According to PBEsol+DMFT, RhSn (P213) (external pressure of 1.5 GPa) has a max. long-lived d moment (PM state) of 0.036 μB, a largest instantaneous d-shell magnetic moment of 1.141 μB and a mass enhancement m*/m of 1.096.
At the PBEsol+DMFT level, TiCuAl (Imma) shows a max. long-lived d moment (PM state) of 0.547 μB, a largest instantaneous d-shell magnetic moment of 1.722 μB and a mass enhancement m*/m of 1.429.
At the PBEsol+DMFT level, Nb2CS2 (R-3m) shows a max. long-lived d moment (PM state) of 0.101 μB, a largest instantaneous d-shell magnetic moment of 1.662 μB and a mass enhancement m*/m of 1.045.
At the PBEsol+DMFT level, CoAu5In2Bi2 (P3m1) (external pressure of 0.5 GPa) shows a max. long-lived d moment (PM state) of 0.401 μB, a largest instantaneous d-shell magnetic moment of 1.446 μB and a mass enhancement m*/m of 1.326.
At the PBEsol+DMFT level, LaScPd2InGa (P21/m) shows a max. long-lived d moment (PM state) of 0.010 μB, a largest instantaneous d-shell magnetic moment of 0.767 μB and a mass enhancement m*/m of 1.006.
According to PBEsol+DMFT, Sc4CoCu2Ga (R-3m) has a max. long-lived d moment (PM state) of 0.117 μB, a largest instantaneous d-shell magnetic moment of 1.431 μB and a mass enhancement m*/m of 1.047.
According to PBEsol+DMFT, V3Te4 (C2/m) (+1.5% shear deformation between [100] and [010]) has a max. long-lived d moment (PM state) of 2.348 μB and a largest instantaneous d-shell magnetic moment of 2.769 μB.
According to PBEsol+DMFT, V4PbC2As (P-6m2) has a max. long-lived d moment (PM state) of 0.278 μB, a largest instantaneous d-shell magnetic moment of 1.840 μB and a mass enhancement m*/m of 1.279.
At the PBEsol+DMFT level, Fe4IrPdGe2 (P-4m2) shows a max. long-lived d moment (PM state) of 2.428 μB and a largest instantaneous d-shell magnetic moment of 2.666 μB.
According to PBEsol+DMFT, CoPtPd2 (I-4m2) (in the CoPtNi2 lattice) has a max. long-lived d moment (PM state) of 1.296 μB, a largest instantaneous d-shell magnetic moment of 1.769 μB and a mass enhancement m*/m of 2.291.
According to PBEsol+DMFT, GdCuF6 (R-3m) has a max. long-lived d moment (PM state) of 1.783 μB and a largest instantaneous d-shell magnetic moment of 1.833 μB.
According to PBEsol+DMFT, anti-CdI2-type Ti2O has a max. long-lived d moment (PM state) of 0.073 μB, a largest instantaneous d-shell magnetic moment of 1.575 μB and a mass enhancement m*/m of 1.221.
At the PBEsol+DMFT level, ScNiGa (P-62m) shows a max. long-lived d moment (PM state) of 0.048 μB, a largest instantaneous d-shell magnetic moment of 1.000 μB and a mass enhancement m*/m of 1.073.
At the PBEsol+DMFT level, CuIn4MnSe8 (R3m) shows a max. long-lived d moment (PM state) of 4.189 μB and a largest instantaneous d-shell magnetic moment of 4.275 μB.
According to PBEsol+DMFT, TiNbMo5 (Fmm2) has a max. long-lived d moment (PM state) of 0.188 μB, a largest instantaneous d-shell magnetic moment of 1.762 μB and a mass enhancement m*/m of 1.133.
According to PBEsol+DMFT, Mn3Si (Pm-3m) has a max. long-lived d moment (PM state) of 2.367 μB and a largest instantaneous d-shell magnetic moment of 2.895 μB.
According to PBEsol+DMFT, TiNi6Ga (P4/mmm) (in the CoNi6Ga lattice) has a max. long-lived d moment (PM state) of 0.110 μB, a largest instantaneous d-shell magnetic moment of 1.603 μB and a mass enhancement m*/m of 1.511.
According to PBEsol+DMFT, CoPtNiSi3 (Pmm2) (under uniaxial strain of -3.6% in the [100] direction) has a max. long-lived d moment (PM state) of 0.100 μB, a largest instantaneous d-shell magnetic moment of 1.315 μB and a mass enhancement m*/m of 1.129.
At the PBEsol+DMFT level, FeCo2Rh (I-4m2) (in the FeIr2Rh lattice) shows a max. long-lived d moment (PM state) of 2.545 μB and a largest instantaneous d-shell magnetic moment of 2.799 μB.
At the PBEsol+DMFT level, VPt3S8 (C2/m) shows a max. long-lived d moment (PM state) of 1.333 μB, a largest instantaneous d-shell magnetic moment of 2.057 μB and a mass enhancement m*/m of 2.157.
At the PBEsol+DMFT level, Ti2NbVO8 (P2/m) (+0.5% biaxial strain in the (001) plane) shows a max. long-lived d moment (PM state) of 1.911 μB and a largest instantaneous d-shell magnetic moment of 2.151 μB.
According to PBEsol+DMFT, Mn2RhN (P-6m2) has a max. long-lived d moment (PM state) of 0.910 μB, a largest instantaneous d-shell magnetic moment of 2.244 μB and a mass enhancement m*/m of 1.915.
According to PBEsol+DMFT, FeCo2B (Pnma) (-1.2% biaxial strain parallel to (010)) has a max. long-lived d moment (PM state) of 1.775 μB and a largest instantaneous d-shell magnetic moment of 2.333 μB.
According to PBEsol+DMFT, IrPd2 (Pnma) has a max. long-lived d moment (PM state) of 0.056 μB, a largest instantaneous d-shell magnetic moment of 0.769 μB and a mass enhancement m*/m of 1.049.